Relaxed structures from a DFT study of In on Si's site at the C core of the Frank partial of vacancy type in SiC (P63mc)

They can include metastable forms and reference structures, such as a clean host or a free molecule. Learned potentials proposed many of the starting structures, and made any amorphous part.

The defect in the dipole's cell (C360InSi359, charge +1), relaxed in r2SCAN:
720
Lattice="15.9459 -19.0004 0.0069 16.0182 19.0004 0.1043 0 0 12.3107" pbc="T T T"
C 15.936 -9.072 0.032
Si 19.471 -8.427 0.049
C 21.251 -8.985 0.051
C 14.2 -6.49 0.05
C 19.481 -6.541 0.072
Si 15.985 -5.93 0.068
Si 21.236 -5.861 0.075
C 16.035 -4.059 0.104
C 21.254 -3.996 0.095
C 10.726 -3.729 0.064
Si 17.8 -3.437 0.11
Si 12.563 -3.349 0.101
C 17.878 -1.564 0.15
C 8.997 2.894 0.111
Si 10.75 3.769 0.146
Si 21.248 3.989 0.147
C 10.692 5.617 0.112
Si 7.11 5.775 0.061
C 21.274 5.85 0.106
C 16.01 5.93 0.122
Si 12.463 6.384 0.116
Si 17.772 6.571 0.115
C 7.124 7.673 0.061
C 12.469 8.258 0.095
C 17.767 8.463 0.09
Si 10.661 8.691 0.084
Si 15.991 9.078 0.09
C 10.663 10.568 0.064
C 12.706 -1.519 0.183
Si 11.008 -0.882 0.237
Si 16.142 -0.936 0.159
Si 21.361 -0.912 0.151
C 16.13 0.929 0.191
Si 14.4 1.551 0.202
Si 19.542 1.552 0.221
C 14.296 3.41 0.158
C 19.492 3.422 0.155
Si 16.037 4.058 0.151
C 11.066 0.911 0.271
C 21.277 0.917 0.304
Si 9.281 1.084 0.328
In 6.298 0.344 1.137
C 25.255 0.462 1.346
C 8.018 -3.363 1.393
Si 4.414 -2.325 1.431
C 4.275 -0.434 1.399
Si 0.762 0.324 1.435
C 16.773 -16.751 1.475
C 18.612 -14.19 1.524
C 13.23 -14.038 1.502
Si 15.027 -13.486 1.515
Si 20.393 -13.487 1.549
C 15.041 -11.569 1.544
C 9.73 -11.102 1.519
Si 13.285 -10.825 1.537
C 7.945 -8.395 1.5
Si 11.517 -8.157 1.539
C 6.167 -5.685 1.478
Si 7.978 -5.26 1.456
C 2.6 -2.933 1.451
Si 24.228 -1.102 1.54
C 30.876 -0.307 1.542
Si 27.18 0.532 1.481
C 6.342 2.55 1.498
Si 2.652 2.887 1.478
C 20.396 -11.567 1.574
Si 18.602 -10.985 1.563
C 18.596 -9.088 1.582
C 13.268 -8.933 1.555
C 23.924 -8.739 1.601
Si 16.828 -8.453 1.578
Si 22.117 -8.297 1.596
C 16.845 -6.565 1.604
C 22.118 -6.431 1.611
C 11.527 -6.275 1.558
Si 18.611 -5.933 1.614
Si 13.346 -5.84 1.592
Si 23.865 -5.707 1.601
C 18.649 -4.061 1.643
C 13.406 -3.988 1.638
C 23.844 -3.888 1.598
Si 15.191 -3.421 1.649
Si 20.399 -3.402 1.642
Si 9.836 -3.064 1.607
Si 25.497 -2.975 1.593
C 29.103 -2.934 1.568
C 27.361 2.521 1.564
Si 29.182 3.027 1.578
Si 8.035 3.378 1.626
Si 23.875 3.799 1.578
C 8.041 5.262 1.614
C 23.931 5.645 1.589
Si 25.752 6 1.602
Si 9.781 6.121 1.643
Si 20.414 6.506 1.643
C 9.799 7.995 1.626
Si 7.981 8.388 1.604
C 15.123 8.423 1.634
C 20.416 8.388 1.621
Si 23.993 8.716 1.608
Si 13.33 8.945 1.63
Si 18.654 9.075 1.625
C 13.318 10.842 1.608
C 18.639 10.973 1.607
Si 11.51 11.303 1.602
Si 22.201 11.404 1.602
Si 16.853 11.628 1.605
C 11.494 13.216 1.59
C 16.831 13.544 1.585
Si 13.214 14.088 1.582
Si 18.623 14.158 1.579
Si 14.961 16.753 1.558
C 15.285 -1.556 1.696
C 20.493 -1.542 1.684
Si 13.563 -0.92 1.721
Si 18.736 -0.936 1.693
C 13.57 0.923 1.749
Si 16.964 1.563 1.729
C 11.681 3.323 1.697
C 16.896 3.438 1.693
C 22.09 3.359 1.69
Si 13.417 3.995 1.692
Si 18.643 4.056 1.69
C 13.372 5.843 1.66
C 18.64 5.931 1.657
Si 15.128 6.539 1.657
C 9.969 -1.225 1.794
C 18.698 0.928 1.75
Si 11.84 1.513 1.795
Si 22.167 1.515 1.882
C 8.786 -0.26 2.105
C 7.499 -0.722 2.645
Si 24.476 1.276 2.833
Si 7.206 -2.609 2.911
Si 3.495 0.299 2.938
C 14.034 -16.691 3.009
Si 15.864 -16.095 3.019
Si 12.379 -13.299 3.046
Si 8.85 -7.866 3.04
C 8.84 -5.969 3.018
Si 5.31 -4.963 3.009
C 5.349 -3.011 2.971
C 1.668 -0.326 2.982
C 28.051 -0.27 3.043
C 3.575 2.246 3.007
Si 5.378 2.986 3.035
C 15.909 -14.17 3.051
Si 17.705 -13.548 3.066
C 17.715 -11.63 3.096
C 12.383 -11.386 3.072
Si 15.939 -10.967 3.089
Si 21.259 -10.87 3.124
Si 10.637 -10.576 3.061
C 15.936 -9.072 3.11
C 21.251 -8.986 3.131
C 10.603 -8.685 3.072
Si 14.179 -8.369 3.102
Si 19.471 -8.427 3.127
Si 24.798 -8.034 3.141
C 14.2 -6.49 3.129
C 19.481 -6.541 3.15
C 24.799 -6.165 3.139
Si 15.985 -5.93 3.147
Si 10.669 -5.593 3.099
Si 26.52 -5.266 3.135
Si 22.992 -3.314 3.137
C 26.491 -3.337 3.129
Si 28.153 -2.333 3.102
C 23.156 -1.418 3.111
Si 29.946 0.356 3.079
C 24.695 3.093 3.095
Si 26.54 3.324 3.113
C 5.364 4.924 3.096
C 26.599 5.246 3.137
Si 7.111 5.772 3.144
Si 23.073 6.326 3.139
C 7.124 7.671 3.143
C 23.075 8.2 3.146
C 10.663 10.568 3.143
C 21.302 10.841 3.144
C 15.972 10.979 3.149
Si 14.173 11.553 3.143
Si 19.536 11.58 3.143
C 14.143 13.492 3.125
C 19.525 13.501 3.121
Si 15.922 14.184 3.12
C 15.89 16.113 3.101
Si 17.709 16.744 3.091
Si 21.236 -5.861 3.153
C 16.035 -4.059 3.182
C 21.254 -3.996 3.173
C 10.721 -3.727 3.151
Si 17.799 -3.437 3.188
Si 12.559 -3.349 3.181
C 17.877 -1.564 3.227
Si 16.14 -0.936 3.237
Si 21.361 -0.912 3.229
C 8.987 2.875 3.181
C 14.294 3.409 3.236
C 19.492 3.422 3.233
Si 10.739 3.759 3.223
Si 21.248 3.989 3.224
Si 16.035 4.058 3.228
C 10.689 5.611 3.189
C 21.274 5.85 3.184
C 16.01 5.93 3.2
Si 12.461 6.381 3.194
Si 17.771 6.571 3.193
C 12.468 8.256 3.173
C 17.767 8.463 3.169
Si 10.661 8.69 3.163
Si 21.32 8.95 3.156
Si 15.991 9.078 3.169
C 12.699 -1.519 3.26
Si 10.998 -0.883 3.32
C 11.036 0.908 3.348
C 16.127 0.929 3.267
Si 14.395 1.55 3.279
Si 19.542 1.552 3.299
C 21.277 0.916 3.382
Si 9.229 1.049 3.474
Si 6.279 0.283 4.33
C 4.468 -0.352 4.441
C 25.255 0.462 4.424
Si 7.978 -5.261 4.545
C 8.013 -3.366 4.491
C 2.626 -2.901 4.525
Si 4.455 -2.312 4.499
Si 0.757 0.325 4.517
C 16.771 -16.75 4.554
C 18.61 -14.191 4.603
C 13.229 -14.038 4.58
Si 15.026 -13.486 4.593
Si 20.39 -13.487 4.634
C 15.04 -11.569 4.622
C 9.729 -11.102 4.597
Si 18.601 -10.985 4.643
Si 13.284 -10.825 4.615
C 13.267 -8.933 4.633
C 7.945 -8.394 4.58
Si 11.517 -8.156 4.618
C 11.526 -6.274 4.638
C 6.166 -5.685 4.556
C 29.104 -2.934 4.647
Si 24.228 -1.102 4.617
C 30.873 -0.306 4.625
Si 27.179 0.532 4.559
C 6.332 2.309 4.551
C 27.361 2.521 4.642
Si 2.65 2.887 4.551
Si 14.962 16.754 4.637
C 20.394 -11.567 4.658
C 18.596 -9.088 4.66
C 23.925 -8.741 4.679
Si 16.829 -8.453 4.656
Si 22.118 -8.298 4.674
C 16.846 -6.565 4.682
C 22.118 -6.432 4.689
Si 18.612 -5.934 4.692
Si 13.345 -5.838 4.67
Si 23.866 -5.707 4.679
C 18.649 -4.062 4.72
C 13.404 -3.987 4.716
C 23.844 -3.888 4.676
Si 15.19 -3.421 4.727
Si 20.399 -3.402 4.72
Si 9.825 -3.033 4.69
Si 25.497 -2.975 4.671
Si 29.181 3.027 4.656
Si 8.033 3.32 4.703
Si 23.875 3.799 4.655
C 8.026 5.224 4.691
C 23.931 5.645 4.666
C 13.371 5.841 4.738
C 18.64 5.931 4.735
Si 25.752 6 4.68
Si 9.777 6.105 4.721
Si 15.127 6.538 4.735
Si 20.414 6.507 4.721
C 9.796 7.986 4.704
Si 7.981 8.385 4.683
C 15.122 8.422 4.712
C 20.416 8.389 4.7
Si 23.992 8.716 4.687
Si 13.33 8.944 4.708
Si 18.654 9.075 4.703
C 13.318 10.842 4.686
C 18.64 10.974 4.686
Si 11.51 11.302 4.68
Si 22.2 11.404 4.681
Si 16.857 11.632 4.682
C 11.494 13.216 4.668
C 16.84 13.555 4.662
Si 13.214 14.089 4.66
Si 18.636 14.171 4.655
C 15.281 -1.555 4.774
C 20.493 -1.542 4.761
Si 13.558 -0.92 4.8
Si 18.736 -0.936 4.77
C 13.565 0.923 4.824
C 18.698 0.928 4.827
Si 16.963 1.563 4.805
C 11.678 3.318 4.773
C 16.896 3.438 4.77
C 22.091 3.359 4.767
Si 13.413 3.992 4.769
Si 18.643 4.056 4.767
C 9.952 -1.189 4.881
Si 11.83 1.506 4.872
Si 22.167 1.515 4.959
C 8.782 -0.084 5.13
C 7.327 -0.574 5.593
Si 24.475 1.276 5.91
C 5.35 -3 6.047
Si 7.186 -2.532 5.963
C 1.704 -0.322 6.042
Si 3.538 0.315 6.012
C 14.034 -16.691 6.087
Si 15.864 -16.094 6.097
C 15.907 -14.17 6.129
Si 17.704 -13.55 6.144
Si 12.378 -13.299 6.124
C 12.382 -11.385 6.149
Si 10.636 -10.575 6.139
C 10.602 -8.684 6.15
Si 8.85 -7.864 6.12
C 8.841 -5.967 6.099
Si 5.315 -4.955 6.087
C 28.051 -0.269 6.122
C 3.575 2.245 6.085
Si 5.383 2.93 6.108
C 17.713 -11.632 6.173
Si 15.939 -10.967 6.167
Si 21.261 -10.872 6.201
C 15.936 -9.072 6.187
C 21.253 -8.988 6.209
Si 14.18 -8.369 6.179
Si 19.473 -8.429 6.205
Si 24.799 -8.035 6.219
C 14.201 -6.49 6.206
C 19.482 -6.542 6.228
C 24.8 -6.166 6.217
Si 15.986 -5.93 6.224
Si 21.237 -5.861 6.23
Si 10.668 -5.584 6.175
Si 26.52 -5.265 6.213
C 10.717 -3.714 6.226
Si 22.992 -3.314 6.214
C 26.491 -3.337 6.207
Si 28.153 -2.332 6.18
C 23.156 -1.418 6.188
Si 29.946 0.356 6.158
C 24.695 3.093 6.173
Si 26.54 3.324 6.191
C 5.375 4.884 6.158
C 26.599 5.246 6.215
Si 7.112 5.756 6.219
Si 23.073 6.326 6.217
C 7.124 7.66 6.218
C 23.074 8.2 6.224
C 17.767 8.463 6.247
Si 10.66 8.686 6.24
Si 21.32 8.952 6.234
Si 15.992 9.079 6.246
C 10.663 10.566 6.22
C 21.303 10.843 6.223
C 15.974 10.982 6.225
Si 14.174 11.554 6.22
Si 19.538 11.584 6.22
C 14.146 13.495 6.201
C 19.53 13.507 6.199
Si 15.927 14.188 6.197
C 15.9 16.118 6.177
Si 17.722 16.751 6.167
C 16.036 -4.059 6.259
C 21.254 -3.996 6.25
Si 17.8 -3.437 6.265
Si 12.558 -3.344 6.259
C 17.877 -1.564 6.304
C 12.696 -1.515 6.341
Si 16.14 -0.936 6.313
Si 21.361 -0.912 6.306
C 16.127 0.929 6.343
C 8.988 2.868 6.268
C 14.294 3.409 6.312
C 19.492 3.422 6.31
Si 10.737 3.754 6.302
Si 21.248 3.989 6.302
Si 16.035 4.058 6.305
C 10.688 5.607 6.267
C 21.274 5.85 6.262
C 16.01 5.93 6.277
Si 12.46 6.379 6.272
Si 17.771 6.571 6.27
C 12.468 8.255 6.251
Si 10.99 -0.876 6.394
C 11.051 0.913 6.44
Si 14.395 1.551 6.354
Si 19.542 1.552 6.376
C 21.277 0.917 6.459
Si 9.241 1.038 6.549
Si 6.306 0.264 7.381
C 4.477 -0.351 7.515
C 25.254 0.463 7.502
C 16.775 -16.75 7.631
C 6.168 -5.678 7.633
Si 7.975 -5.239 7.614
C 8.005 -3.326 7.552
C 2.628 -2.899 7.604
Si 4.455 -2.308 7.579
Si 0.777 0.327 7.59
Si 27.178 0.532 7.636
C 6.339 2.299 7.633
Si 2.652 2.886 7.633
C 18.612 -14.194 7.679
C 13.229 -14.037 7.658
Si 15.025 -13.486 7.671
Si 20.398 -13.506 7.705
C 15.039 -11.568 7.699
C 20.398 -11.58 7.729
C 9.729 -11.102 7.674
Si 18.603 -10.99 7.718
Si 13.284 -10.824 7.693
C 18.598 -9.092 7.737
C 13.267 -8.932 7.711
Si 16.83 -8.455 7.733
C 7.944 -8.395 7.656
Si 11.517 -8.155 7.694
C 11.527 -6.271 7.711
Si 13.346 -5.838 7.746
Si 25.496 -2.974 7.748
C 29.107 -2.932 7.723
Si 24.228 -1.102 7.695
C 30.885 -0.305 7.698
C 27.361 2.521 7.72
Si 29.181 3.027 7.734
Si 23.875 3.799 7.733
C 23.93 5.645 7.744
C 11.496 13.216 7.745
C 16.841 13.557 7.74
Si 13.216 14.09 7.737
Si 18.638 14.173 7.734
Si 14.967 16.756 7.713
C 23.924 -8.743 7.756
Si 22.119 -8.297 7.751
C 16.847 -6.566 7.759
C 22.119 -6.432 7.766
Si 18.612 -5.934 7.769
Si 23.866 -5.706 7.756
C 18.649 -4.062 7.797
C 13.406 -3.986 7.792
C 23.844 -3.887 7.754
Si 15.191 -3.42 7.803
Si 20.399 -3.402 7.797
Si 9.822 -3.024 7.767
C 20.493 -1.542 7.838
Si 18.736 -0.936 7.847
Si 8.033 3.319 7.779
C 16.896 3.438 7.847
C 22.09 3.359 7.845
Si 13.416 3.994 7.846
Si 18.643 4.056 7.844
C 8.025 5.222 7.771
C 13.372 5.842 7.815
C 18.64 5.931 7.812
Si 25.751 6 7.758
Si 9.777 6.104 7.798
Si 15.128 6.539 7.812
Si 20.414 6.507 7.798
C 9.796 7.984 7.781
Si 7.981 8.381 7.759
C 15.123 8.423 7.789
C 20.416 8.389 7.777
Si 23.992 8.716 7.764
Si 13.33 8.945 7.785
Si 18.655 9.077 7.781
C 13.319 10.843 7.763
C 18.641 10.976 7.763
Si 11.511 11.302 7.757
Si 22.202 11.408 7.758
Si 16.858 11.634 7.76
C 15.285 -1.555 7.85
Si 13.563 -0.918 7.874
C 13.578 0.924 7.904
C 18.698 0.928 7.904
Si 11.847 1.51 7.948
Si 16.964 1.563 7.882
C 11.682 3.321 7.853
C 9.948 -1.184 7.97
Si 22.167 1.515 8.037
C 8.768 -0.094 8.211
C 7.301 -0.568 8.692
Si 7.184 -2.527 9.048
Si 24.475 1.276 8.988
C 5.349 -3.002 9.127
C 1.711 -0.322 9.12
Si 3.551 0.312 9.095
C 14.035 -16.69 9.163
Si 15.865 -16.094 9.175
C 15.908 -14.17 9.205
Si 17.704 -13.55 9.221
Si 12.378 -13.298 9.201
C 17.713 -11.632 9.25
C 12.382 -11.385 9.227
Si 15.939 -10.967 9.243
Si 10.636 -10.575 9.216
C 10.602 -8.684 9.226
Si 8.85 -7.863 9.193
C 8.842 -5.966 9.167
Si 10.669 -5.586 9.248
Si 5.315 -4.954 9.166
C 28.052 -0.269 9.196
Si 29.948 0.357 9.231
C 3.581 2.243 9.165
Si 5.391 2.925 9.189
C 5.376 4.884 9.235
Si 17.724 16.751 9.246
Si 21.26 -10.871 9.274
C 15.936 -9.072 9.265
C 21.252 -8.987 9.284
Si 14.18 -8.369 9.256
Si 19.472 -8.428 9.282
Si 24.799 -8.035 9.295
C 14.201 -6.49 9.283
C 19.482 -6.542 9.305
C 24.8 -6.166 9.294
Si 15.986 -5.93 9.301
Si 21.237 -5.861 9.308
Si 26.521 -5.265 9.29
C 16.036 -4.059 9.336
C 21.254 -3.996 9.328
C 10.721 -3.717 9.298
Si 17.8 -3.437 9.342
Si 12.561 -3.345 9.334
Si 22.992 -3.314 9.292
C 26.491 -3.337 9.284
Si 28.154 -2.332 9.257
C 23.156 -1.418 9.266
C 8.994 2.878 9.347
C 24.695 3.093 9.251
Si 26.54 3.324 9.269
C 26.598 5.246 9.292
C 10.69 5.611 9.346
Si 7.111 5.759 9.296
C 21.274 5.85 9.339
Si 23.072 6.326 9.295
Si 12.462 6.381 9.349
Si 17.772 6.572 9.347
C 7.124 7.662 9.295
C 23.074 8.2 9.301
C 12.468 8.256 9.328
C 17.768 8.463 9.324
Si 10.66 8.687 9.317
Si 21.32 8.952 9.311
Si 15.992 9.08 9.323
C 10.663 10.566 9.297
C 21.303 10.844 9.299
C 15.974 10.982 9.302
Si 14.174 11.555 9.298
Si 19.538 11.585 9.298
C 14.147 13.495 9.279
C 19.53 13.507 9.277
Si 15.927 14.189 9.275
C 15.901 16.119 9.255
C 17.879 -1.564 9.382
C 12.705 -1.516 9.415
Si 16.142 -0.936 9.391
Si 21.36 -0.912 9.384
C 16.133 0.929 9.422
Si 14.403 1.551 9.432
C 14.297 3.41 9.39
C 19.491 3.421 9.388
Si 10.744 3.76 9.38
Si 21.248 3.989 9.379
Si 16.037 4.058 9.383
C 16.011 5.93 9.354
Si 11.005 -0.877 9.469
C 11.065 0.914 9.514
C 21.276 0.917 9.537
Si 19.541 1.552 9.454
Si 9.267 1.058 9.6
Si 6.333 0.233 10.44
C 8.017 -3.359 10.621
C 4.487 -0.358 10.606
C 25.255 0.462 10.579
C 16.775 -16.75 10.707
C 13.229 -14.037 10.735
Si 15.026 -13.486 10.749
C 7.945 -8.394 10.732
C 6.168 -5.681 10.711
Si 7.979 -5.254 10.686
C 2.626 -2.901 10.684
Si 4.455 -2.311 10.661
Si 0.763 0.326 10.661
Si 27.18 0.532 10.713
C 6.347 2.31 10.723
Si 2.655 2.885 10.713
C 18.611 -14.192 10.755
Si 20.39 -13.486 10.773
C 15.04 -11.569 10.777
C 20.394 -11.566 10.8
C 9.729 -11.102 10.751
Si 18.601 -10.984 10.794
Si 13.285 -10.825 10.77
C 18.596 -9.088 10.814
C 13.268 -8.933 10.788
C 23.924 -8.74 10.832
Si 16.829 -8.453 10.811
Si 22.117 -8.297 10.828
Si 11.517 -8.156 10.771
C 16.846 -6.565 10.837
C 22.118 -6.431 10.844
C 11.527 -6.274 10.787
Si 18.612 -5.934 10.847
Si 13.346 -5.839 10.823
Si 23.866 -5.707 10.834
C 23.844 -3.887 10.831
Si 9.83 -3.045 10.841
Si 25.497 -2.974 10.826
C 29.105 -2.933 10.8
Si 24.228 -1.102 10.773
C 30.876 -0.306 10.77
C 27.361 2.521 10.797
Si 29.182 3.027 10.811
Si 23.875 3.799 10.811
C 8.025 5.23 10.849
C 23.93 5.645 10.822
Si 25.752 6.001 10.835
Si 7.981 8.386 10.836
Si 23.992 8.716 10.841
C 13.319 10.843 10.84
C 18.641 10.975 10.84
Si 11.511 11.303 10.834
Si 22.201 11.407 10.836
Si 16.857 11.633 10.838
C 11.495 13.216 10.822
C 16.84 13.556 10.818
Si 13.215 14.089 10.814
Si 18.637 14.172 10.813
Si 14.963 16.754 10.789
C 18.649 -4.061 10.875
C 13.407 -3.987 10.868
Si 15.192 -3.421 10.881
Si 20.399 -3.402 10.875
C 15.287 -1.556 10.928
C 20.493 -1.542 10.917
Si 18.736 -0.936 10.926
Si 8.031 3.329 10.855
C 11.685 3.324 10.931
C 16.896 3.438 10.926
C 22.09 3.359 10.923
Si 13.42 3.996 10.924
Si 18.643 4.056 10.922
C 13.374 5.844 10.893
C 18.64 5.931 10.89
Si 9.778 6.109 10.875
Si 15.129 6.539 10.889
Si 20.414 6.507 10.876
C 9.796 7.988 10.859
C 15.123 8.423 10.866
C 20.416 8.389 10.854
Si 13.331 8.946 10.862
Si 18.655 9.076 10.858
C 9.972 -1.204 11.039
Si 13.566 -0.919 10.952
C 13.583 0.924 10.981
C 18.698 0.928 10.983
Si 11.857 1.514 11.022
Si 16.964 1.563 10.962
Si 22.167 1.515 11.114
C 8.795 -0.179 11.284
C 7.395 -0.682 11.644
Si 7.193 -2.555 12.105
Si 24.476 1.276 12.065
C 14.034 -16.691 12.241
C 8.843 -5.971 12.246
Si 5.312 -4.955 12.244
C 5.346 -3.001 12.209
C 1.675 -0.326 12.185
Si 3.509 0.297 12.178
C 3.583 2.245 12.247
Si 15.865 -16.095 12.252
C 15.909 -14.17 12.283
Si 17.706 -13.548 12.298
Si 12.379 -13.299 12.279
C 17.715 -11.63 12.327
C 12.383 -11.386 12.304
Si 15.94 -10.967 12.321
Si 10.637 -10.576 12.294
C 10.603 -8.685 12.304
Si 14.18 -8.369 12.334
Si 8.85 -7.866 12.271
Si 10.671 -5.595 12.326
Si 28.153 -2.333 12.334
C 23.156 -1.418 12.344
C 28.052 -0.27 12.275
Si 29.948 0.356 12.309
Si 5.386 2.992 12.264
C 24.695 3.093 12.328
Si 26.54 3.324 12.346
C 5.363 4.929 12.298
C 15.892 16.113 12.331
Si 17.712 16.744 12.324
Si 21.258 -10.869 12.352
Si 24.798 -8.034 12.373
C 24.799 -6.165 12.372
Si 26.52 -5.265 12.368
Si 22.992 -3.314 12.37
C 26.491 -3.337 12.362
C 26.599 5.246 12.37
Si 23.073 6.326 12.372
C 23.075 8.2 12.378
Si 21.32 8.951 12.389
C 21.303 10.841 12.377
C 15.972 10.979 12.379
Si 14.173 11.553 12.375
Si 19.537 11.582 12.375
C 14.143 13.493 12.356
C 19.527 13.503 12.356
Si 15.923 14.184 12.353
